{"formula": "amorphous Y2Si2O7", "case": "reaction Y-O + H2O → Y-OH + H-O of one molecule with one Y-O bond, at one 2.19 Å bond picked as typical, with the attacked Y bonded to 7 O, and the leaving O to 1 Si and 2 Y at angles of 108° and 141° to the bond, at the transition state", "xc": "r2SCAN+rVV10", "remark": "a learned potential made the glass; other bonds change too; the attacked bond doesn't fully break", "imaginary wavenumber with the rest of the glass held still [cm-1]": 426, "distance from the attacked Y to the leaving O [Å]": 2.32, "distance from the attacked Y to the molecule's O [Å]": 2.70, "distance from the molecule's O to the transferred H [Å]": 1.33, "distance from the leaving O to the transferred H [Å]": 1.11}
{"formula": "gaseous [Ti(NMe2)4]2", "xc": "PBE0-D3(BJ)", "dipole moment [D]": 0.00, "HOMO energy [eV]": -5.72, "calculated HOMO-LUMO gap [eV]": 5.22, "zero-point energy [kJ/mol]": 1715.4, "standard entropy at 298 K [J/(mol K)]": 1021, "harmonic wavenumber of the strongest infrared band [cm-1]": 2965}
{"formula": "gas-phase dissociation MoMe → Mo + CH3", "xc": "CCSD(T)//ωB97X-D3(BJ)", "remark": "not checked against measurements", "bond dissociation energy at 0 K [eV]": 2.03}
{"formula": "first intermediate in the aqueous cleavage of the Si-O bond of Si(OH)-O at a corner of the prism Si6O9, on the edge between its two triangles, whose other corners bear H (a cluster model of SiO2) by HF2⁻", "case": "3 further explicit waters, etchant at 1 mol/L, associative path; at this point: adduct", "xc": "ωB97M-V/SMD//B3LYP-D4", "Si-O Wiberg bond order (bond to the leaving group)": 0.64, "intrinsic atomic orbital charge on the central Si [e]": 1.91, "intrinsic atomic orbital charge on the leaving O [e]": -1.01, "Si-F Wiberg bond order (new bond)": 0.50}
{"formula": "amorphous Al₂O₃ with 7.2 F atoms/nm²", "case": "surface Al atom (bonded to F and 3 O; 1.6 Å below the adsorbate-free surface's top heavy atom) beside intact adsorbed H2S, adsorbate coverage of 0.90 per nm²", "xc": "HSE06 ΔSCF on r2SCAN+rVV10 geometries", "remark": "its lab check passed, but had no case like this; one small patch, and a learned potential made the glass; the surface is metastable, as it has a lower form; a bond of the surface opens", "core-level Al 2p3/2 binding-energy shift (relative to the substrate's own line) [eV]": -0.13}
{"formula": "EtOH adsorbed on chlorinated rutile TiO2(110), with 2.6 terminal Cl and 2.6 bridging Cl per nm²", "case": "not dissociated, surface concentration 0.87E14 cm-2", "xc": "rev-vdW-DF2//r2SCAN+rVV10", "remark": "not checked against measurements; depends on the slab's thickness", "adsorption energy (negative if bound) [eV]": -1.42}
{"formula": "elementary step AlH₂(CH₂CHCH₂)* → AlH₂* + CH₂CHCH₂* on IrAl(110) with mixed Al/Ir termination", "xc": "rev-vdW-DF2", "remark": "the barrier may be far too high, as the path may not begin at the reactant's lowest pose; an earlier saddle may be higher", "Al-C distance in the transition state (breaking bond) [Å]": 3.52, "magnitude of the transition state's imaginary frequency (rigid slab) [cm-1]": 106, "net Bader charge on the adsorbate in the transition state [e]": -0.07, "zero-point correction to the forward barrier [eV]": -0.02}
{"formula": "amorphous indium zinc oxide with an atomic In:Zn ratio of 5:1", "case": "In atom (neighbours O at 2.12, 2.13, 2.16, 2.23, 2.28 and 2.28 Å; nearest metal In at 2.97 Å), pristine, quenched model 2", "xc": "r2SCAN ΔSCF", "remark": "not checked against measurements; a learned potential made the glass", "core-level In 3d binding-energy shift (relative to its element's mean in the defect-free film) [eV]": -0.01}